Calculated properties

We ran rev-vdW-DF2 on the reaction 5 Ti(N(CH3)2)4(g) + 3 Si2H6(g) → Ti5Si3(s) + 20 CH3NCH2(g) + 13 H2(g) + 3 SiH4(g) (remark: this method missed its lab check, putting depositions too far uphill) and found that its reaction energy (electronic) is 25.96 eV, its Gibbs reaction energy at 200 °C, all gases at 1 bar each is 4.25 eV, its Gibbs reaction energy at 300 °C, all gases at 1 bar each is 0.46 eV and its Gibbs reaction energy at 400 °C, all gases at 1 bar each is -3.35 eV.

We ran RPBE//rev-vdW-DF2 on the overall reaction 5 Mo(C6H6)2(g) + 3 SiH3N(CH3)2(g) → Mo5Si3(s) + 10 C6H6(g) + 3 CH3NCH2(g) + 6 H2(g) (remark: this method missed its lab check, putting depositions too far uphill) and found that its reaction energy (electronic) is -8.67 eV, its Gibbs reaction energy at 200 °C, all gases at 1 bar each is -16.59 eV, its Gibbs reaction energy at 300 °C, all gases at 1 bar each is -18.10 eV and its Gibbs reaction energy at 400 °C, all gases at 1 bar each is -19.61 eV.

When the reaction Co(iPr-amd)2(g) + CH3CH2OH(g) → Co(s) + 2 HiPr-amd(g) + CH3CHO(g) (HiPr-amd: N,N'-diisopropylacetamidine, iPr-amd: N,N'-diisopropylacetamidinate) is calculated with optB88-vdW//rev-vdW-DF2 (remark: this method missed its lab check, putting depositions too far uphill), the reaction energy (electronic) is -0.79 eV, the Gibbs reaction energy at 200 °C, all gases at 1 bar each is -1.84 eV, the Gibbs reaction energy at 300 °C, all gases at 1 bar each is -2.04 eV and the Gibbs reaction energy at 400 °C, all gases at 1 bar each is -2.24 eV.

We ran optB88-vdW//rev-vdW-DF2 on the reaction Co(acac)3(g) + 4 SiH3Cl(g) → CoSi2(s) + 3 CH3CCH(g) + 2 SiCl2(g) + 6 CO(g) + 21/2 H2(g) (acac: acetylacetonate) (remark: this method missed its lab check, putting depositions too far uphill) and found that its reaction energy (electronic) is 15.96 eV, its Gibbs reaction energy at 200 °C, all gases at 1 bar each is 2.69 eV, its Gibbs reaction energy at 300 °C, all gases at 1 bar each is 0.33 eV and its Gibbs reaction energy at 400 °C, all gases at 1 bar each is -2.03 eV.